Calculated properties

rev-vdW-DF2//r2SCAN+rVV10 predicts that the reaction O-H* + Si(OMe)4 + MeNH2 → O-Si(OMe)3* + MeOH + MeNH2 (first ligand exchange) on hydroxylated α-cristobalite SiO₂(101) (single silanols, 4.9 OH/nm²) (1.63 nm² supercell) (remark: r2SCAN+rVV10 missed its lab check on barriers) has a ΔE‡, largest minimum-to-saddle rise of 0.38 eV, a ΔE‡ relative to separated reactants of -1.37 eV, a reverse energy barrier, maximum climb from a local minimum to a saddle point of 0.77 eV and an overall energy barrier including desorption (largest rise from any state to a subsequent one) of 1.48 eV.